Computed values

crystal & case & functional & remark & core-level Hf 4f7/2 binding-energy shift (relative to the substrate's own line) [eV] \\
\hline
clean monoclinic HfO2(001) slab & surface Hf atom (bonded to 6 O, and to O of the adsorbate; 1.1 Å below the adsorbate-free surface's top heavy atom) beside intact adsorbed N2O, areal coverage of 0.95 per square nanometer & HSE06 ΔSCF on r2SCAN+rVV10 geometries & its lab check passed, but had no case like this; the surface is metastable, as it has a lower form; less sure for a transition metal in a compound & 0.20 \\